Zn/Ti co-doped rocksalt GaN with 16.7% Zn and 16.7% Ti on the cation sites, stress-free, one quasi-random Ga32Zn8Ti8N48 cell by DFT-r2SCAN (remark: the same calculation in r2SCAN+rVV10 missed its lab check) => ΔE relative to wurtzite 629.6 meV per formula unit
Sc-doped layered hexagonal AlN (27.1% of cation sites, layers held flat), stress-free, one quasi-random Al35Sc13N48 cell by r2SCAN+rVV10 (remark: not checked against measurements) => ΔE relative to wurtzite 100.6 meV per formula unit
zinc blende GaN with Mg on 12.5% of the cation sites and Zr on 12.5% of the cation sites, stress-free, one quasi-random Ga36Mg6Zr6N48 cell by DFT (LDA) (remark: not checked against measurements) => ΔE relative to wurtzite 15.8 meV per formula unit
zinc blende Al₀.₆₇Sc₀.₃₃N doped with 2.08% La on the cation sites, stress-free, one quasi-random Al31Sc16LaN48 cell by DFT (LDA) (remark: not checked against measurements) => ΔE relative to wurtzite 114.7 meV per formula unit
zinc blende GaN with Mg on 8.33% of the cation sites and O on 8.33% of the anion sites, stress-free, one quasi-random Ga44Mg4N44O4 cell by DFT-PBEsol (remark: not checked against measurements) => ΔE relative to wurtzite 6.3 meV per formula unit
zinc blende Al₀.₆₇Sc₀.₃₃N doped with 2.08% In on the cation sites, stress-free, one quasi-random Al31Sc16InN48 cell by DFT-r2SCAN (remark: not checked against measurements) => ΔE relative to wurtzite 98.5 meV per formula unit
(Li, Ga) co-doped layered hexagonal ZnO with 4.17% Li and 4.17% Ga on the cation sites, layers held flat, stress-free, one quasi-random Zn44Li2Ga2O48 cell by DFT-r2SCAN (remark: not checked against measurements) => ΔE relative to wurtzite 107.5 meV per formula unit
(Li, In) co-doped layered hexagonal ZnO with 4.17% Li and 4.17% In on the cation sites, layers held flat, stress-free, one quasi-random Zn44Li2In2O48 cell by DFT-r2SCAN (remark: not checked against measurements) => ΔE relative to wurtzite 98.7 meV per formula unit
zinc blende Al₀.₇₅Sc₀.₂₅N doped with 8.33% La on the cation sites, stress-free, one quasi-random Al32Sc12La4N48 cell by r2SCAN+rVV10 (remark: not checked against measurements) => ΔE relative to wurtzite 103.2 meV per formula unit
zinc blende AlN doped with 8.33% La on the cation sites, stress-free, one quasi-random Al44La4N48 cell by r2SCAN+rVV10 (remark: not checked against measurements) => ΔE relative to wurtzite 53.3 meV per formula unit
(Zn, Hf) co-doped layered hexagonal AlN with 16.7% Zn and 16.7% Hf on the cation sites, layers held flat, stress-free, one quasi-random Al32Zn8Hf8N48 cell by DFT (LDA) (remark: not checked against measurements) => ΔE relative to wurtzite 128.9 meV per formula unit
Zr-doped zinc-blende AlN (18.8% of cation sites) with 6.25% compensating cation vacancies, stress-free, one quasi-random Al36Zr9N48 cell by DFT (LDA) (remark: not checked against measurements) => ΔE relative to wurtzite 105.4 meV per formula unit
zinc blende Al₀.₆₇Sc₀.₃₃N with O on 12.5% of the anion sites and compensating vacancies on 4.17% of the cation sites, stress-free, one quasi-random Al30Sc16N42O6 cell by HSE06 on r2SCAN+rVV10 geometries (remark: not checked against measurements) => ΔE relative to wurtzite 113.4 meV per formula unit
zinc blende GaN with Sr on 8.33% of the cation sites and Ti on 8.33% of the cation sites, stress-free, one quasi-random Ga40Sr4Ti4N48 cell by HSE06 on r2SCAN+rVV10 geometries (remark: not checked against measurements) => ΔE relative to wurtzite 20.1 meV per formula unit
Gd-doped layered hexagonal AlN (33.3% of cation sites, layers held flat), stress-free, one quasi-random Al32Gd16N48 cell by DFT-PBEsol (remark: not checked against measurements) => ΔE relative to wurtzite 208.8 meV per formula unit
zinc and titanium co-doped zinc blende AlN, 4.17 at.% Zn and 4.17 at.% Ti on the cation sublattice, stress-free, one quasi-random Al44Zn2Ti2N48 cell by DFT-PBEsol (remark: not checked against measurements) => ΔE relative to wurtzite 51.1 meV per formula unit
rock salt AlN with Ca on 16.7% of the cation sites and Ta on 8.33% of the cation sites, stress-free, one quasi-random Al36Ca8Ta4N48 cell by r2SCAN+rVV10 (remark: this method missed its lab check) => ΔE relative to wurtzite 259.4 meV per formula unit
zinc blende GaN with Lu on 41.7% of the cation sites, stress-free, one quasi-random Ga28Lu20N48 cell by DFT-r2SCAN (remark: not checked against measurements) => ΔE relative to wurtzite 73.4 meV per formula unit
zinc blende AlN doped with 8.33% Sc on the cation sites, stress-free, one quasi-random Al44Sc4N48 cell by DFT-r2SCAN (remark: not checked against measurements) => ΔE relative to wurtzite 60.5 meV per formula unit
rs-GaN with 12.5% Ge and 4.17% charge-compensating vacancies on the cation sites, stress-free, one quasi-random Ga40Ge6N48 cell by DFT (LDA) (remark: the same calculation in r2SCAN+rVV10 missed its lab check) => ΔE relative to wurtzite 742.4 meV per formula unit
zinc blende AlN doped with 8.33% Y on the cation sites, stress-free, one quasi-random Al44Y4N48 cell by DFT-r2SCAN (remark: not checked against measurements) => ΔE relative to wurtzite 61.1 meV per formula unit
zinc blende Ga₀.₇₅Sc₀.₂₅N doped with 50% Al on the cation sites, stress-free, one quasi-random Al24Sc12Ga12N48 cell by DFT-r2SCAN (remark: not checked against measurements) => ΔE relative to wurtzite 75.6 meV per formula unit
zinc blende Al₀.₈₃Sc₀.₁₇N doped with 2.08% Y on the cation sites, stress-free, one quasi-random Al39Sc8YN48 cell by DFT (LDA) (remark: not checked against measurements) => ΔE relative to wurtzite 73.6 meV per formula unit
zinc blende AlN with Sc on 16.7% of the cation sites, stress-free, one quasi-random Al40Sc8N48 cell by HSE06 on r2SCAN+rVV10 geometries (remark: not checked against measurements) => ΔE relative to wurtzite 80.3 meV per formula unit